Simulation summary

When Ru4Al13 (C2/m) is calculated with optB88-vdW//rev-vdW-DF2, the harmonic enthalpy of formation at 298 K is -0.530 eV/atom.
When the gas-phase dissociation SiH2F → SiH2 + F is calculated with B2GP-PLYP-D3(BJ)//ωB97X-D3(BJ) (remark: not checked against measurements), the bond dissociation energy at 0 K is 5.44 eV.